First-principles data

initially bare Si(100), with buckled dimers (p(2×2)), then modified (added HBr: 1.7 per nm²), recoil ejection of Br from the surface, kick along the outward normal to the Br atom, which has 1 Br-Si bond to the surface and is outermost, 1.18 nm² cell at 0 K / HSE06 on r²SCAN geometries (remark: the same calculation in r2SCAN missed its lab check on differences between elements' cohesive energies) / frozen-atom removal energy (to take neutral Br far away with every atom frozen): 3.60 eV
bare p(2×2)-reconstructed Si0.5Ge0.5(100) surface with buckled dimers, recoil ejection of Ge from the surface, kick along the outward normal to the Ge atom, which has 2 Ge-Ge and 1 Ge-Si bonds to the surface and is outermost, 1.22 nm² cell at 0 K / HSE06 on r²SCAN geometries (remark: not checked against measurements) / frozen-atom removal energy (to take neutral Ge far away with every atom frozen): 5.56 eV
α-cristobalite SiO2(101) with 4.9 Cl per nm², recoil ejection of O from the surface, kick along the outward normal to the O atom, which has 2 O-Si bonds to the surface and lies 1.87 Å below the highest atom, 1.63 nm² cell at 0 K / r²SCAN+rVV10 on r²SCAN geometries (remark: not checked against measurements) / frozen-atom removal energy (to take neutral O far away with every atom frozen): 9.45 eV